First-principles data

crystal  space group  system  measured  method  remark  result
cubic perovskite LaAlO3  -  +1% (001) biaxial strain  unstrained LaAlO3 (pseudocubic perovskite, R-3c): density 6.51 g/cm³ (single crystal, 298 K)  DFT-r2SCAN  -  ρ 6.474 g/cm^3; mean distance to the closest neighbouring atom 2.051 Å; shortest O–neighbor distance in the first coordination shell 1.878 Å; maximum distance from O to its first-shell neighbors 1.911 Å; relative change in the (001) interplanar spacing -0.731 %
tetragonal MoSiC2  P-4m2  pressurized to 5 GPa  -  DFT-PBEsol  -  lowest ω_opt(Γ) (< 0 if imaginary) 189.2 1/cm
tetragonal Mg3Al  I4/mmm  -  -  DFT-PBEsol  -  reflectance R at λ = 589 nm 88.62 %; optical constant n at 589 nm 0.990; extinction coefficient at 589 nm 5.553; optical constant n at 193 nm 0.102; extinction coefficient at 193 nm 1.590
cubic Ba2ZnSeO6  Fm-3m  under uniaxial strain of +2.4% in the [001] direction, other dimensions fixed  -  HSEsol  -  calculated band gap 0.9 eV
rhombohedral BaAg2Si  R3m  -  -  HISS  -  atomic volume 26 Å3/atom
tetragonal Ag3BiSe4  I-42m  -  -  DFT (LDA)  -  N(E) within ~0.2 eV of EF 0.526 states/eV per atom
cubic VCu7  Fm-3m  -  -  DFT-HSE06  without LO-TO splitting  maximum zone-center phonon frequency (no LO-TO splitting) 271 1/cm
hexagonal AgCuSe  P6_3/mmc  -  -  DFT-PBEsol  -  lowest ω_opt(Γ) (< 0 if imaginary) -62.91 1/cm; reflectance R at λ = 589 nm 48.74 %; optical constant n at 589 nm 4.215; extinction coefficient at 589 nm 2.386; optical constant n at 193 nm 1.685; extinction coefficient at 193 nm 2.264
ZrTeF2  Pmmn  -  -  DFT-r2SCAN  -  ρ 6.796 g/cm^3; mean distance to the closest neighbouring atom 2.496 Å; lattice constant a 3.850 Å; b 5.297 Å; unit-cell parameter c 6.154 Å; Zr-site bond length averaged over the 6 nearest neighbours 2.329 Å
Ti2FeCo2  Immm  -1% uniaxial strain along [001]  -  SevenNet-l3i5 (machine-learned potential)  -  strain energy per atom 0.668 meV/atom; σ (uniaxial, tension positive) -1.575 GPa
orthorhombic HgGeSe  Pmn2_1  -  -  DFT-r2SCAN  doubtful: it relaxed to a cell whose proportions differ from the given one's by over 8%  calculated lowest direct band-gap energy E_dir 1.250 eV
orthorhombic NiS2  Pnnm  -  -  DFT (LDA)  -  N(E) within ~0.2 eV of EF 0.752 states/eV per atom